First-principles data

Crystal  System  Functional  Remark  Metastable transition level above valence band (-3/-4) [eV]
ferroelectric orthorhombic HfO2  Si_Hf–v_Hf complex  r2SCAN meta-GGA  Si_Hf–v_Hf(-4) may not be converged  0.90